Sc3PtZn3Si2 (space group No. 189)
functional: r²SCAN
resistivity × MFP, worst axis: 26.9 ×10⁻¹⁶ Ω m²

Li2ThSnBr8 (space group No. 2)
functional: r2SCAN+rVV10
absolute value of eQV_zz/h at the thorium nucleus: 1439 MHz
Th NQR frequency ν_NQR (highest line): 418 MHz
principal EFG component V_zz at the Sn site: -7.98 ×10²¹ V/m²
EFG asymmetry parameter η at the Sn site: 0.75